r2SCAN ΔSCF on r2SCAN+rVV10 geometries predicts that a Mg atom (bonded to 7 C, and to N of the surface) of intact adsorbed MgCp2 on bare cubic TaN(100), distorted (coverage 0.65 per nm²) (remark: not checked against measurements; the thin slab distorts; the surface is metastable, as it has a lower form; partly dissociated, with a bond stretched by over 18%; the slab is probably too thin, so it may be 0.4 eV off) has a core-level Mg 2p3/2 binding-energy shift (relative to Mg bonded to 10 C in gaseous MgCp2, after adding the adsorbate-free surface's work function) of -1.81 eV, an initial-state part of the Mg 2p3/2 shift (relative to Mg bonded to 10 C in gaseous MgCp2, after adding the adsorbate-free surface's work function) of 0.25 eV and a final-state (screening) part of the Mg 2p3/2 shift (relative to Mg bonded to 10 C in gaseous MgCp2, after adding the adsorbate-free surface's work function) of -2.06 eV.
PBEsol ΔSCF on r2SCAN+rVV10 geometries gives a Mg atom (in C5H5Mg; bonded to 5 C, and to Ge of the surface) of the adsorbed product of the step Ge-H* + MgCp2 → Ge-Mg(C5H5)* + CpH on H-terminated Ge(100)-(2×1) (one H per dimer atom) (adsorbate coverage of 0.78 per nm²) (remark: not checked against measurements; the product may have lower forms) a core-level Mg 2p3/2 binding-energy shift (relative to Mg bonded to 10 C in gaseous MgCp2) of -1.33 eV.
HSE06 ΔSCF on r2SCAN+rVV10 geometries predicts that a Mg atom (in C5H5Mg; bonded to 5 C, and to 3 O of the surface) of the adsorbed product of the step O-H* + MgCp2 → O-Mg(C5H5)* + CpH on hydroxylated anatase TiO2(001), with 4.7 terminal OH per nm² (coverage 0.78 per nm²) (remark: not checked against measurements; the real surface's full reconstruction is left out; the product may have lower forms) has a core-level Mg 2p3/2 binding-energy shift (relative to Mg bonded to 10 C in gaseous MgCp2) of -1.02 eV.
PBEsol ΔSCF on r2SCAN+rVV10 geometries gives a surface Mg atom (bonded to 5 O; 2.2 Å below the adsorbate-free surface's top heavy atom) beside the adsorbed product of the step Si2Cl6 → SiCl3* + SiCl3* (SiCl3 = trichlorosilyl) on clean (100) surface of MgO (adsorbate coverage of 0.71 per nm²) (remark: its lab check passed, but had no case like this; the product may have lower forms) a core-level Mg 2p3/2 binding-energy shift (relative to the substrate's own line) of 0.47 eV.